First-principles data

| Formula | Space group | Method | Result |
|---|---|---|---|
| LaMg$_{4}$Co | Pmma | r2SCAN meta-GGA | lanthanum 5d occupation number per atom 2.9; centre of gravity of the occupied La 5d states with respect to the Fermi energy -1.68 eV; lanthanum 4f occupation number per atom 0.3; centre of gravity of the occupied La 4f states with respect to the Fermi energy -1.40 eV; cobalt 3d occupation number per atom 8.2; centre of gravity of the occupied Co 3d states with respect to the Fermi energy -1.50 eV |
| CoSbAs | P2$_{1}$/c | r2SCAN meta-GGA | cobalt 3d occupation number per atom 8.0; centroid of the occupied Co 3d PDOS (E$_{VBM}$ = 0) -1.96 eV; antimony 5s occupation number per atom 1.7; centroid of the occupied Sb 5s PDOS (E$_{VBM}$ = 0) -9.33 eV; antimony 5p occupation number per atom 3.2; centroid of the occupied Sb 5p PDOS (E$_{VBM}$ = 0) -3.44 eV |
| W$_{4}$Ir$_{5}$Ga | P4/mmm | r2SCAN meta-GGA | tungsten 5d occupation number per atom 4.9; centre of gravity of the occupied W 5d states with respect to the Fermi energy -3.39 eV; iridium 5d occupation number per atom 7.9; centre of gravity of the occupied Ir 5d states with respect to the Fermi energy -3.73 eV; gallium 4s occupation number per atom 1.0; centre of gravity of the occupied Ga 4s states with respect to the Fermi energy -8.41 eV |
| Eu$_{4}$LuSn$_{3}$S$_{12}$ | Pmc2$_{1}$ | r2SCAN meta-GGA | europium 5d occupation number per atom 1.5; europium 4f occupation number per atom 6.7; centre of gravity of the occupied Eu 4f states with respect to the Fermi energy -0.31 eV; lutetium 5d occupation number per atom 1.8; lutetium 4f occupation number per atom 14; centre of gravity of the occupied Lu 4f states with respect to the Fermi energy -5.29 eV |